First-principles data

r2SCAN predicts that the (100) facet of ordered Ta$_{0.25}$Nb$_{0.75}$S$_2$ [Cmmm, No. 65] (12.7-Å-thick slab) has a mean density of states in a window of roughly ±0.2 eV centred on E$_F$ of 0.612 states/eV per atom.
PBEsol predicts that the (001) facet of B1 lanthanum monoselenide (15.3-Å-thick slab) has a mean density of states in a window of roughly ±0.2 eV centred on E$_F$ of 0.553 states/eV per atom.
LDA gives a sheet of 1T-platinum(IV) selenide (4 monolayers) (remark: doubtful) a mean density of states in a window of roughly ±0.2 eV centred on E$_F$ of 0.209 states/eV per atom.
r2SCAN predicts that WMo3 [R-3m] has a mean density of states in a window of roughly ±0.2 eV centred on E$_F$ of 0.521 states/eV per atom and a mean magnitude of the group velocity on the Fermi surface of 7.839 10⁵ m/s.